Relaxed structures from a DFT study of these cases:
- an O vacancy with added 2 H near the interface of amorphous Al2O3 on amorphous SiO2
- an O vacancy near the interface of amorphous Al2O3 on amorphous SiO2

They can include metastable forms and reference structures, such as a clean host or a free molecule. Learned potentials proposed many of the starting structures, and made any amorphous part.

A periodic cell (Al52H2O147Si35, charge +1, net moment 1 μB), relaxed in r2SCAN:
236
Lattice="11 0 0 0 11 0 0 0 24.3453" pbc="T T T"
Al 2.4 8.409 0.023
Al 5.367 1.003 0.117
Al 2.507 2.906 0.107
O 2.894 6.349 0.185
Si 7.135 7.422 0.241
O 1.049 1.956 0.347
O 4.202 8.719 0.343
Si 8.914 5.166 0.415
O 4.082 2.158 0.484
Al 6.02 4.821 0.578
O 2.377 10.303 0.57
Al 0.869 0.217 0.731
Al 10.524 2.816 0.829
O 7.671 4.351 1.148
O 9.461 1.533 1.169
O 6.083 6.548 1.182
Al 9.859 7.766 1.221
O 8.102 8.318 1.238
Al 3.829 10.031 1.579
O 5.15 0.19 1.723
O 2.649 3.708 1.733
O 9.54 6.05 1.665
O 1.883 8.005 1.681
Al 2.401 6.324 1.915
Al 4.184 2.953 2.144
O 5.453 4.112 2.073
O 10.918 3.544 2.396
O 0.621 10.862 2.487
Al 8.517 1.264 2.551
O 10.53 8.526 2.594
Al 7.432 9.09 2.825
O 7.508 10.833 2.78
O 1.197 5.544 2.925
Al 5.457 6.777 2.915
Al 1.267 9.194 2.854
Al 7.148 4.104 2.995
Al 10.329 5.149 2.991
O 5.826 8.461 2.976
O 7.1 2.269 3.103
Al 5.941 0.857 3.241
Al 1.532 3.696 3.152
O 3.708 6.439 3.174
O 3.072 9.888 3.156
O 4.421 1.984 3.595
O 8.773 4.371 3.72
Al 0.325 0.875 3.896
O 1.656 2.006 3.867
O 6.378 5.602 3.944
O 9.606 1.356 3.958
O 8.412 8.376 4.084
O 10.195 6.256 4.347
Al 10.218 7.988 4.319
O 2.788 4.074 4.39
O 0.992 8.549 4.498
Al 3.875 10.289 4.655
O 5.557 10.851 4.682
Al 3.064 5.75 4.753
Al 3.161 2.332 4.92
Al 9.41 2.376 5.39
O 10.886 3.305 5.432
Al 9.164 5.184 5.364
O 0.253 10.894 5.439
O 2.998 0.532 5.581
O 3.572 8.793 5.57
Al 6.246 5.932 5.763
Al 7.908 8.21 5.789
O 4.409 5.732 5.859
Al 1.894 8.317 5.941
O 8.408 3.652 6.109
O 8.04 6.38 6.055
O 1.998 6.569 6.095
O 6.133 7.724 6.107
O 7.978 10.033 6.11
Al 6.503 0.03 6.232
O 9.859 8.345 6.185
Al 9.702 10.414 6.415
Al 1.604 0.126 6.563
O 3.532 2.977 6.6
O 9.509 1.229 6.723
O 6.58 1.661 6.659
O 10.353 5.472 6.762
Al 4.752 8.503 6.826
Al 10.968 3.887 7.05
O 6.107 4.599 7.052
Al 7.13 3.171 7.185
Al 4.34 4.547 7.27
O 1.69 9.49 7.329
O 5.595 9.973 7.252
Al 9.831 6.917 7.61
O 1.286 1.431 7.705
O 1.534 4.178 7.747
Al 1.791 5.918 7.772
Al 2.573 2.742 8.112
O 10.101 10.465 8.174
Al 10.495 1.276 8.303
O 10.142 3.071 8.42
O 3.454 5.806 8.405
O 3.978 8.651 8.44
O 0.495 6.981 8.479
O 8.754 8.093 8.512
O 8.767 5.673 8.812
O 4.256 3.49 8.895
O 7.371 3.324 8.999
Al 2.445 9.307 8.986
Al 5.647 9.577 9
Al 8.899 9.692 9.2
O 7.278 10.339 9.342
Al 9.014 4.025 9.395
Al 7.751 6.972 9.417
O 5.041 0.227 9.596
O 6.207 7.864 9.594
Al 5.791 3.664 9.799
O 2.39 10.803 9.914
O 2.13 2.574 9.962
O 10.829 1.018 10.165
Al 3.6 5.429 10.215
O 1.639 5.427 10.308
Al 0.653 6.915 10.271
H 2.984 2.815 10.384
O 5.467 5.276 10.428
O 1.863 8.261 10.379
Al 6.629 0.652 10.454
O 9.516 9.841 10.804
Al 1.527 1.082 10.859
O 8.267 1.2 10.912
O 9.921 4.1 10.94
Al 4.031 10.727 10.949
O 5.851 2.399 11.062
Si 9.623 0.382 11.185
O 7.716 6.684 11.156
O 3.962 6.972 11.193
Al 5.824 6.993 11.212
O 10.245 7.2 11.172
Al 1.261 4.012 11.407
O 3.186 4.099 11.67
Si 2.849 8.036 11.739
O 5.73 10.868 11.878
O 3.01 0.733 12.063
O 7.604 3.925 12.107
O 0.911 2.32 12.157
Si 9.001 7.018 12.158
Si 9.173 4.231 12.402
Si 6.403 2.964 12.531
H 3.229 9.159 12.609
O 10.202 0.555 12.689
O 1.827 7.191 12.667
O 5.968 7.842 12.761
O 0.772 4.809 12.857
O 9.206 5.692 13.06
O 8.559 8.202 13.147
O 5.285 3.9 13.241
Si 10.758 1.948 13.316
Si 3.671 3.978 13.257
Si 6.067 0.217 13.439
O 6.78 1.685 13.444
O 9.646 3.084 13.4
Si 3.218 0.988 13.695
Si 1.581 5.919 13.662
Si 7.068 8.424 13.792
O 3.138 2.589 13.916
O 3.049 5.252 14.042
O 6.943 10.043 14.052
O 4.631 0.379 14.159
O 2.102 0.138 14.471
O 0.177 1.727 14.84
O 0.722 6.465 14.878
O 6.991 7.756 15.255
Si 1.056 0.62 15.624
O 0.191 10.412 16.193
Si 10.974 6.551 16.295
O 9.796 5.451 16.468
O 10.324 8.019 16.492
O 1.877 1.328 16.79
Si 6.837 7.845 16.864
O 5.375 7.258 17.234
O 7.055 9.421 17.32
Si 10.653 9.37 17.314
O 1.112 6.302 17.396
O 8.125 1.189 17.616
O 7.79 6.739 17.56
O 1.679 3.737 17.68
Si 8.823 5.522 17.778
O 3.162 8.267 17.89
O 8.174 4.019 17.955
Si 1.863 2.209 18.13
O 9.401 9.981 18.101
Si 7.92 10.596 18.105
Si 1.843 5.213 18.317
O 3.405 5.652 18.317
Si 4.196 7.081 18.294
O 0.705 9.041 18.474
Si 7.988 2.528 18.601
O 3.281 2.014 18.887
O 9.73 6.048 19.022
Si 2.214 8.985 18.977
O 0.727 1.64 19.162
O 6.499 2.306 19.236
O 2.715 10.485 19.186
O 7.243 10.783 19.576
O 1.086 5.161 19.756
O 4.717 7.279 19.832
Si 3.323 0.767 19.927
O 9.035 2.434 19.861
Si 6.32 0.986 20.183
O 4.821 0.446 20.305
Si 10.649 5.703 20.316
O 2.334 8.117 20.34
Si 0.76 1.36 20.781
O 9.678 4.695 21.12
Si 3.669 7.53 21.053
O 2.33 1.129 21.178
Si 9.597 3.115 21.238
O 10.855 0.131 21.282
O 0.007 6.805 21.403
O 0.124 2.64 21.519
O 6.655 1.409 21.676
O 3.388 6.201 21.911
O 4.303 8.643 22.037
O 9.913 8.937 22.127
O 8.675 2.741 22.505
Si 10.054 10.479 22.547
Si 0.023 7.855 22.612
O 8.592 0.122 22.78
Si 7.732 1.48 22.86
O 1.528 8.363 22.907
O 2.505 4.073 23.224
Si 3.445 5.368 23.29
Si 5.067 9.157 23.33
O 5.153 10.729 23.35
O 6.473 8.361 23.495
O 4.974 4.913 23.601
O 8.011 6.232 23.88
O 10.818 10.504 23.955
O 10.517 7.339 24.062
O 6.897 1.739 24.218
O 10.034 4.2 24.225

A periodic cell (Al52H2O147Si35, charge +2), relaxed in r2SCAN:
236
Lattice="11 0 0 0 11 0 0 0 24.3453" pbc="T T T"
Al 2.401 8.392 0.022
Al 5.367 1.005 0.127
Al 2.525 2.916 0.125
O 2.898 6.35 0.177
Si 7.138 7.41 0.209
O 1.076 1.96 0.376
Si 8.931 5.162 0.388
O 4.206 8.707 0.364
O 4.094 2.168 0.513
Al 6.039 4.808 0.563
O 2.374 10.286 0.595
Al 0.878 0.221 0.747
Al 10.548 2.82 0.834
O 7.692 4.345 1.133
O 9.481 1.546 1.185
O 6.103 6.537 1.172
Al 9.86 7.778 1.176
O 8.099 8.319 1.204
O 9.559 6.057 1.635
Al 3.835 10.021 1.587
O 5.141 0.196 1.74
O 1.885 7.984 1.686
O 2.68 3.744 1.754
Al 2.421 6.307 1.906
O 5.479 4.123 2.082
Al 4.206 2.963 2.166
O 10.952 3.562 2.399
Al 8.527 1.256 2.549
O 0.623 10.871 2.504
O 10.523 8.539 2.556
Al 7.421 9.092 2.775
Al 1.267 9.2 2.829
O 7.505 10.833 2.768
Al 5.484 6.764 2.897
Al 7.172 4.093 2.967
Al 10.36 5.174 2.957
O 1.237 5.553 2.978
O 5.825 8.454 2.97
O 7.114 2.267 3.106
Al 5.945 0.864 3.237
Al 1.558 3.688 3.164
O 3.739 6.42 3.16
O 3.072 9.879 3.167
O 4.439 2.011 3.636
O 8.799 4.377 3.675
Al 0.339 0.889 3.909
O 1.693 1.992 3.852
O 9.603 1.325 3.971
O 6.419 5.613 3.965
O 8.387 8.373 4.047
O 10.166 6.282 4.311
Al 10.197 8.012 4.268
O 2.779 4.062 4.45
O 0.963 8.585 4.485
Al 3.065 5.753 4.715
Al 3.871 10.306 4.653
O 5.556 10.847 4.671
Al 3.157 2.334 4.967
Al 9.117 5.184 5.286
Al 9.427 2.308 5.421
O 10.958 3.122 5.497
O 0.257 10.916 5.473
O 3.01 0.546 5.61
O 3.563 8.819 5.598
Al 7.871 8.243 5.736
O 4.402 5.699 5.848
Al 6.228 5.926 5.767
Al 1.873 8.355 5.916
O 8.412 3.627 6.044
O 2.006 6.603 6.035
O 8.072 6.414 6.109
O 6.115 7.71 6.125
O 9.831 8.362 6.145
O 7.972 10.04 6.091
Al 6.506 0.043 6.197
Al 9.704 10.389 6.426
Al 1.608 0.159 6.582
O 6.532 1.667 6.652
O 3.46 2.97 6.731
O 10.313 5.406 6.659
O 9.45 1.186 6.78
Al 4.741 8.519 6.844
Al 10.941 3.856 7.04
Al 7.157 3.154 7.145
O 6.116 4.58 7.051
Al 4.337 4.506 7.243
O 5.624 9.971 7.227
O 1.712 9.51 7.35
Al 9.693 6.863 7.427
Al 1.786 5.94 7.664
O 1.279 1.401 7.782
O 1.456 4.239 7.802
O 10.143 10.422 8.189
Al 10.488 1.249 8.337
Al 2.435 2.797 8.265
O 0.406 6.944 8.295
O 10.142 3.039 8.417
O 3.424 5.783 8.367
O 8.791 8.06 8.525
O 4.025 8.736 8.524
O 8.769 5.642 8.796
Al 5.735 9.581 8.947
O 7.444 3.252 8.955
O 4.319 3.608 9.014
Al 2.462 9.376 8.99
Al 8.952 9.658 9.22
O 7.337 10.323 9.338
Al 9.052 4.001 9.395
Al 7.763 6.946 9.412
O 5.125 0.209 9.556
O 6.231 7.882 9.585
Al 5.941 3.616 9.795
O 1.909 2.761 10.016
Al 3.9 5.178 10.043
Al 0.355 7.035 10.012
O 2.526 10.84 10.009
O 10.837 0.971 10.208
O 1.77 8.234 10.251
Al 6.707 0.623 10.445
O 5.695 5.258 10.382
O 1.63 5.811 10.525
O 9.509 9.834 10.843
Al 4.082 0.193 10.918
Al 1.517 1.23 10.872
O 8.293 1.203 10.903
O 9.952 4.143 10.926
O 3.991 6.854 10.957
O 5.886 2.359 11.056
Si 9.634 0.374 11.233
O 7.73 6.709 11.155
Al 5.855 6.984 11.187
O 10.214 7.299 11.197
Si 2.457 7.114 11.274
Al 1.418 3.939 11.414
O 3.284 4.235 11.662
O 5.646 10.883 11.864
O 3.034 0.909 12.103
O 7.651 3.902 12.055
H 0.834 9.664 12.106
Si 8.977 7.056 12.184
O 0.898 2.308 12.26
Si 9.212 4.259 12.386
Si 6.455 2.956 12.524
O 5.915 7.838 12.719
H 1.194 9.904 12.711
O 10.095 0.602 12.759
O 0.913 4.825 12.837
O 2.027 7.251 12.785
O 9.234 5.719 13.046
O 5.357 3.917 13.221
O 8.501 8.217 13.169
Si 3.746 4.066 13.265
Si 6.022 0.231 13.447
O 6.808 1.658 13.414
Si 10.719 1.963 13.387
O 9.668 3.159 13.436
Si 3.208 1.113 13.748
Si 1.656 5.925 13.726
Si 6.995 8.41 13.788
O 3.166 2.709 13.946
O 6.865 10.028 14.023
O 3.143 5.309 14.103
O 4.616 0.469 14.182
O 2.087 0.254 14.488
O 0.095 1.73 14.918
O 0.718 6.468 14.872
O 6.909 7.742 15.238
Si 1.027 0.647 15.674
O 0.227 10.376 16.189
Si 10.965 6.549 16.297
O 9.798 5.437 16.454
O 10.303 8.013 16.48
O 1.835 1.345 16.845
Si 6.823 7.851 16.858
O 5.364 7.291 17.255
O 7.073 9.427 17.285
Si 10.652 9.354 17.315
O 1.118 6.32 17.381
O 7.782 6.73 17.513
O 8.12 1.196 17.618
O 1.726 3.771 17.68
Si 8.811 5.514 17.758
O 8.156 4.016 17.948
O 3.182 8.352 17.933
O 9.409 9.996 18.087
Si 7.923 10.6 18.094
Si 1.869 2.252 18.171
Si 1.852 5.248 18.322
O 3.402 5.715 18.341
Si 4.194 7.141 18.325
O 0.688 9.004 18.479
Si 7.975 2.53 18.61
O 3.295 2.018 18.896
O 9.717 6.056 18.993
Si 2.186 9.01 19.019
O 0.732 1.746 19.23
O 6.491 2.292 19.251
O 2.599 10.526 19.292
O 7.236 10.766 19.562
O 1.077 5.183 19.748
O 9.025 2.453 19.869
O 4.728 7.321 19.859
Si 3.309 0.796 19.967
Si 6.307 0.959 20.18
O 4.807 0.408 20.284
Si 10.638 5.732 20.291
O 2.319 8.101 20.353
Si 0.776 1.417 20.839
O 9.684 4.727 21.111
Si 3.659 7.535 21.067
O 2.359 1.243 21.227
Si 9.554 3.153 21.25
O 10.952 0.119 21.311
O 10.981 6.863 21.352
O 0.049 2.63 21.612
O 6.626 1.353 21.686
O 3.393 6.192 21.907
O 4.256 8.651 22.07
O 9.896 8.977 22.145
O 8.551 2.857 22.48
Si 0.008 7.877 22.588
Si 10.091 10.514 22.558
O 8.666 0.235 22.764
Si 7.713 1.526 22.848
O 1.512 8.369 22.915
O 2.503 4.071 23.235
Si 3.449 5.362 23.284
Si 5.055 9.152 23.343
O 5.141 10.722 23.378
O 6.46 8.346 23.473
O 4.975 4.901 23.604
O 8.009 6.215 23.855
O 10.497 7.318 24.022
O 10.818 10.5 23.989
O 6.892 1.747 24.224
O 10.056 4.191 24.218

A periodic cell (Al52H2O147Si35), relaxed in r2SCAN:
236
Lattice="11 0 0 0 11 0 0 0 24.3453" pbc="T T T"
Al 2.38 8.412 0.033
Al 5.348 1.003 0.125
Al 2.489 2.908 0.137
O 2.872 6.34 0.195
Si 7.118 7.412 0.244
O 1.036 1.947 0.364
Si 8.89 5.149 0.407
O 4.188 8.703 0.35
O 4.064 2.157 0.503
Al 5.991 4.811 0.581
O 2.383 10.296 0.586
Al 0.877 0.21 0.759
Al 10.506 2.803 0.843
O 7.643 4.345 1.138
O 9.426 1.534 1.176
O 6.056 6.54 1.172
Al 9.845 7.76 1.219
O 8.084 8.306 1.242
O 9.538 6.036 1.64
Al 3.834 10.008 1.606
O 5.137 0.191 1.73
O 1.856 7.997 1.683
O 2.626 3.701 1.762
Al 2.375 6.316 1.93
O 5.427 4.103 2.072
Al 4.159 2.946 2.176
O 10.905 3.538 2.397
O 0.614 10.854 2.503
Al 8.5 1.267 2.571
O 10.508 8.523 2.595
Al 7.405 9.092 2.827
O 7.489 10.835 2.783
O 1.174 5.535 2.938
Al 5.422 6.776 2.912
O 5.791 8.466 2.942
Al 1.25 9.18 2.873
Al 7.125 4.108 2.998
Al 10.307 5.144 2.989
O 7.076 2.27 3.1
Al 1.505 3.683 3.191
O 3.676 6.435 3.182
O 3.06 9.867 3.172
Al 5.918 0.86 3.259
O 4.406 1.986 3.626
O 8.752 4.379 3.691
Al 0.313 0.867 3.916
O 1.647 1.991 3.884
O 6.361 5.612 3.917
O 9.596 1.359 3.967
O 8.38 8.387 4.086
O 10.159 6.262 4.326
Al 10.188 7.99 4.328
O 2.752 4.066 4.428
O 0.972 8.532 4.508
Al 3.853 10.275 4.681
O 5.539 10.829 4.68
Al 3.023 5.749 4.786
Al 3.145 2.332 4.983
Al 9.415 2.371 5.413
O 10.879 3.318 5.413
Al 9.129 5.185 5.353
O 0.233 10.888 5.448
O 2.979 0.523 5.592
O 3.543 8.785 5.598
Al 6.219 5.93 5.75
O 4.407 5.694 5.814
Al 7.88 8.207 5.798
O 7.995 6.383 6.004
Al 1.86 8.306 5.967
O 8.377 3.639 6.067
O 1.996 6.571 6.148
O 6.096 7.725 6.136
O 7.962 10.03 6.121
Al 6.488 0.021 6.232
O 9.838 8.344 6.184
Al 9.685 10.419 6.449
Al 1.58 0.145 6.578
O 6.551 1.656 6.631
O 9.494 1.23 6.741
O 3.525 2.943 6.672
O 10.303 5.482 6.73
Al 4.71 8.498 6.87
Al 10.998 3.932 7.025
O 6.108 4.586 7.012
Al 7.115 3.159 7.166
Al 4.348 4.525 7.26
O 1.656 9.503 7.329
O 5.567 9.983 7.255
Al 9.843 6.921 7.623
O 1.266 1.439 7.712
O 1.567 4.218 7.691
Al 1.867 5.929 7.893
O 10.099 10.483 8.2
Al 10.5 1.313 8.338
Al 2.538 2.786 8.258
O 3.59 5.861 8.331
O 10.135 3.113 8.372
O 0.476 6.965 8.476
O 8.772 8.125 8.523
O 3.954 8.708 8.487
O 8.727 5.695 8.747
O 7.359 3.303 8.971
O 4.266 3.572 8.95
Al 2.387 9.355 8.984
Al 5.668 9.561 8.987
Al 8.901 9.721 9.24
Al 8.983 4.048 9.339
O 7.267 10.367 9.336
Al 7.749 6.993 9.385
O 6.213 7.881 9.578
Al 5.816 3.624 9.842
O 4.964 10.985 9.793
O 1.942 2.691 9.955
O 2.353 10.806 9.978
O 1.793 5.448 10.107
Al 3.735 5.393 10.137
O 10.778 1.063 10.197
Al 0.716 6.877 10.266
O 1.905 8.209 10.303
O 5.61 5.27 10.42
Al 6.567 0.574 10.558
Al 1.549 1.206 10.829
O 8.192 1.199 10.941
O 9.777 4.158 10.892
O 9.483 9.892 10.855
O 5.86 2.364 11.113
O 7.786 6.764 11.125
O 4.045 6.961 11.086
Si 9.583 0.447 11.217
Al 5.879 6.969 11.207
O 10.342 7.274 11.193
Al 3.918 10.578 11.171
Al 1.54 3.965 11.253
Si 3.05 8.185 11.595
O 3.339 4.167 11.669
O 5.71 10.808 12.004
O 3.014 0.782 12.13
Si 9.063 7.094 12.135
O 0.949 2.384 12.207
O 7.59 3.933 12.222
H 0.554 9.579 12.224
Si 9.159 4.302 12.383
O 0.956 5.079 12.514
Si 6.419 2.929 12.59
O 10.094 0.705 12.729
O 2.175 7.471 12.785
O 6.006 7.822 12.757
H 0.993 9.841 12.763
O 9.228 5.767 13.036
O 8.587 8.269 13.133
Si 10.775 2.049 13.323
O 5.317 3.854 13.335
Si 3.713 4.019 13.266
O 9.768 3.275 13.438
Si 6.059 0.21 13.54
O 6.823 1.65 13.499
Si 1.717 6.071 13.515
Si 3.219 1.06 13.741
Si 7.093 8.419 13.79
O 3.117 2.659 13.951
O 3.086 5.298 14.037
O 6.904 10.011 14.162
O 4.631 0.463 14.251
O 2.122 0.195 14.536
O 0.722 6.477 14.711
O 0.159 1.768 14.857
O 7.04 7.689 15.231
Si 1.024 0.656 15.634
Si 0.02 6.542 16.15
O 0.172 10.412 16.158
O 9.853 5.434 16.392
O 10.35 7.999 16.408
Si 6.894 7.817 16.83
O 1.787 1.325 16.862
O 1.178 6.308 17.244
O 5.429 7.28 17.248
Si 10.682 9.332 17.257
O 7.123 9.395 17.275
O 7.83 6.693 17.52
O 8.204 1.156 17.602
O 1.723 3.771 17.669
Si 8.892 5.499 17.709
O 8.26 3.986 17.918
O 3.261 8.368 17.932
O 9.451 9.924 18.101
Si 7.98 10.56 18.075
Si 1.863 2.253 18.156
Si 1.883 5.271 18.239
O 3.44 5.714 18.268
Si 4.247 7.13 18.302
O 0.751 8.978 18.396
Si 8.05 2.501 18.573
O 3.3 2.023 18.867
O 9.787 6.054 18.95
Si 2.225 9.008 18.989
O 6.552 2.275 19.192
O 0.748 1.772 19.252
O 2.6 10.531 19.285
O 7.273 10.746 19.533
O 1.147 5.269 19.694
Si 3.33 0.801 19.935
O 9.069 2.417 19.857
O 4.739 7.268 19.858
Si 6.343 0.948 20.126
O 4.836 0.408 20.207
Si 10.693 5.747 20.257
O 2.342 8.106 20.331
Si 0.81 1.41 20.85
O 9.756 4.702 21.048
Si 3.667 7.518 21.059
O 2.402 1.25 21.214
Si 9.581 3.139 21.232
O 0.008 0.095 21.309
O 10.98 6.855 21.363
O 6.639 1.335 21.636
O 0.057 2.595 21.645
O 3.366 6.193 21.918
O 4.289 8.634 22.048
O 9.9 8.982 22.132
O 8.529 2.881 22.428
Si 10.112 10.518 22.55
Si 0 7.878 22.601
O 8.699 0.273 22.723
Si 7.709 1.538 22.811
O 1.512 8.365 22.91
O 2.478 4.067 23.243
Si 3.42 5.361 23.301
Si 5.05 9.151 23.342
O 5.128 10.723 23.361
O 6.462 8.363 23.5
O 4.951 4.902 23.597
O 7.993 6.226 23.874
O 10.484 7.352 24.042
O 10.823 10.497 23.984
O 6.866 1.75 24.169
O 10.002 4.17 24.215

A periodic cell (Al52H2O147Si35), relaxed in r2SCAN:
236
Lattice="11 0 0 0 11 0 0 0 24.3453" pbc="T T T"
Al 2.356 8.446 0.024
Al 5.354 1.002 0.126
Al 2.48 2.895 0.128
O 2.861 6.334 0.186
Si 7.11 7.422 0.247
O 4.16 8.722 0.332
O 1.011 1.955 0.351
Si 8.877 5.158 0.42
O 4.06 2.15 0.498
Al 5.974 4.813 0.595
O 2.347 10.316 0.584
Al 0.827 0.223 0.757
Al 10.49 2.813 0.85
O 9.435 1.524 1.199
O 7.629 4.355 1.152
O 6.044 6.547 1.167
Al 9.841 7.758 1.218
O 8.082 8.312 1.244
Al 3.813 10.034 1.589
O 5.134 0.196 1.737
O 9.522 6.041 1.657
O 1.841 8.017 1.672
O 2.612 3.677 1.755
Al 2.359 6.336 1.907
O 5.41 4.1 2.082
Al 4.149 2.934 2.176
O 10.89 3.553 2.405
O 0.585 10.878 2.513
Al 8.492 1.277 2.591
O 10.502 8.526 2.591
Al 7.407 9.101 2.831
O 7.481 10.844 2.805
O 1.174 5.548 2.935
Al 5.417 6.794 2.899
O 5.796 8.476 2.934
Al 1.232 9.205 2.861
Al 7.113 4.117 3.011
Al 10.291 5.152 3.008
O 7.062 2.278 3.105
O 3.67 6.459 3.144
Al 1.5 3.694 3.179
O 3.038 9.898 3.156
Al 5.914 0.859 3.285
O 4.384 1.972 3.632
O 8.738 4.383 3.724
Al 0.289 0.881 3.942
O 1.614 2.017 3.912
O 6.353 5.63 3.905
O 9.574 1.377 3.996
O 8.388 8.413 4.098
O 10.156 6.274 4.343
Al 10.187 8.005 4.335
O 2.762 4.085 4.402
O 0.952 8.589 4.507
Al 3.011 5.778 4.728
Al 3.821 10.326 4.663
O 5.519 10.817 4.708
Al 3.125 2.361 4.99
Al 9.377 2.383 5.45
Al 9.135 5.193 5.387
O 10.836 3.335 5.483
O 0.216 10.903 5.481
O 2.962 0.56 5.606
O 3.533 8.839 5.583
Al 6.205 5.959 5.732
O 4.383 5.761 5.779
Al 7.884 8.215 5.805
O 7.981 6.393 6.012
O 1.954 6.613 6.044
Al 1.855 8.364 5.957
O 8.377 3.67 6.137
O 6.098 7.772 6.099
O 9.828 8.354 6.209
O 7.929 10.028 6.163
Al 6.453 0.022 6.277
O 6.556 1.684 6.514
Al 9.653 10.431 6.474
Al 1.569 0.183 6.604
O 3.492 3.003 6.674
O 9.474 1.238 6.771
O 10.318 5.515 6.757
Al 4.72 8.541 6.826
O 6.06 4.608 6.975
Al 10.903 3.922 7.119
Al 7.051 3.174 7.163
Al 4.308 4.6 7.239
O 1.688 9.538 7.361
O 5.55 10.012 7.379
O 1.223 1.486 7.709
O 1.491 4.259 7.726
Al 1.812 5.971 7.733
Al 9.848 6.939 7.656
Al 2.499 2.852 8.247
O 3.5 5.952 8.25
O 10 10.474 8.234
Al 10.472 1.291 8.374
O 3.983 8.588 8.439
O 10.095 3.08 8.5
O 0.525 7.012 8.471
O 8.742 8.087 8.57
O 8.766 5.608 8.774
O 7.239 3.239 8.955
O 4.111 3.74 8.968
Al 2.523 9.387 8.98
Al 5.691 9.343 9.076
Al 8.791 9.708 9.266
Al 8.844 3.948 9.441
Al 7.807 6.876 9.444
O 7.139 10.37 9.436
O 6.257 7.715 9.591
O 5.253 1.431 9.682
O 2.692 10.976 9.753
Al 5.646 3.372 9.913
O 1.954 2.71 9.951
Al 3.748 5.384 10.017
O 0.011 0.839 10.17
O 1.843 5.47 10.243
Al 0.776 6.911 10.246
H 4.739 9.773 10.336
Al 6.839 0.945 10.431
O 5.563 5.174 10.418
O 1.958 8.329 10.38
O 8.542 1.306 10.567
Al 4.292 0.325 10.684
Al 1.665 1.194 10.786
O 9.424 9.849 10.867
Si 9.735 0.384 11.146
O 9.386 4.077 11.07
O 4.044 6.937 11.083
O 10.351 7.27 11.102
O 7.825 6.636 11.185
Al 5.899 6.816 11.227
Al 1.639 3.913 11.299
O 6.35 2.714 11.415
Si 2.955 7.963 11.701
O 5.874 0.152 11.788
O 3.388 4.036 11.775
O 3.124 0.792 11.984
Si 9.131 7.07 12.127
O 0.999 2.271 12.182
H 3.533 9.187 12.241
Si 9.171 4.344 12.64
O 0.902 4.853 12.586
O 10.091 0.665 12.687
O 6.006 7.752 12.725
O 1.983 7.251 12.751
Si 6.533 3.105 12.975
O 7.634 4.228 13.115
O 9.499 5.849 13.098
O 8.598 8.242 13.095
Si 10.834 1.974 13.312
Si 6.136 0.279 13.402
Si 3.671 3.917 13.384
O 9.905 3.237 13.527
Si 3.251 0.956 13.635
O 5.247 3.824 13.634
Si 1.598 5.878 13.58
O 6.899 1.683 13.695
Si 7.096 8.399 13.723
O 6.922 10.009 13.941
O 3.073 2.519 13.989
O 4.673 0.365 14.077
O 2.981 5.183 14.133
O 2.161 0.041 14.39
O 0.216 1.607 14.827
O 0.654 6.373 14.765
O 7.014 7.755 15.207
Si 1.131 0.518 15.563
Si 10.966 6.472 16.202
O 0.311 10.283 16.152
O 9.784 5.386 16.435
O 10.328 7.941 16.449
O 1.923 1.236 16.755
Si 6.843 7.826 16.808
O 5.379 7.253 17.208
O 1.132 6.217 17.279
Si 10.684 9.29 17.26
O 7.065 9.399 17.279
O 7.787 6.715 17.514
O 8.135 1.167 17.572
O 1.701 3.669 17.659
Si 8.818 5.499 17.74
O 8.158 4 17.944
O 3.153 8.227 17.88
O 9.431 9.961 18.001
Si 7.948 10.569 18.043
Si 1.889 2.134 18.08
Si 1.852 5.166 18.247
O 3.414 5.615 18.271
Si 4.201 7.048 18.265
O 0.683 8.944 18.469
Si 7.991 2.498 18.561
O 3.306 1.948 18.847
O 9.725 6.04 18.983
Si 2.195 8.93 18.967
O 0.753 1.583 19.131
O 6.506 2.258 19.203
O 2.682 10.434 19.183
O 7.286 10.744 19.528
O 1.089 5.17 19.689
O 9.048 2.398 19.814
O 4.709 7.233 19.814
Si 3.337 0.71 19.895
Si 6.336 0.926 20.134
O 4.84 0.363 20.241
Si 10.654 5.692 20.269
O 2.331 8.075 20.336
Si 0.785 1.326 20.753
Si 3.671 7.497 21.042
O 9.695 4.663 21.065
O 2.358 1.104 21.151
Si 9.606 3.084 21.188
O 10.888 0.102 21.288
O 10.994 6.78 21.385
O 0.134 2.611 21.473
O 6.653 1.343 21.633
O 3.379 6.179 21.913
O 4.309 8.621 22.018
O 9.908 8.924 22.116
O 8.664 2.721 22.444
Si 10.063 10.463 22.545
Si 0.009 7.831 22.598
O 8.605 0.116 22.766
Si 7.722 1.461 22.819
O 1.511 8.353 22.894
O 2.476 4.056 23.236
Si 3.416 5.353 23.299
Si 5.038 9.155 23.326
O 5.112 10.728 23.355
O 6.451 8.373 23.508
O 4.946 4.893 23.604
O 7.99 6.237 23.881
O 10.806 10.483 23.965
O 10.502 7.331 24.054
O 6.879 1.733 24.169
O 9.979 4.175 24.223
